B3LYP gives DyCuGe (P6$_3$mc) an enthalpy of formation of -0.73 eV per atom.
PBE+D3 gives RbCaF3 (Pm-3m) an enthalpy of formation of -3.52 eV per atom.